First-principles data

Calculations on Co(CH2CHCH2)(CO)3 adsorbed on Co/Si-terminated CoSi(100) precovered with 5.1 CH3 per nm² (1.56 nm² cell) with rev-vdW-DF2 yield a shortest Co–Si bond length between adsorbate and surface of 2.39 angstrom, a shortest bond from adsorbate Co to surface Co of 2.73 angstrom, a shortest C–Co bond length between adsorbate and surface of 1.78 angstrom, a shortest C–Si bond length between adsorbate and surface of 2.12 angstrom, a shortest O–Co bond length between adsorbate and surface of 2.02 angstrom and a longest Co-C bond length in the adsorbate of 2.24 angstrom.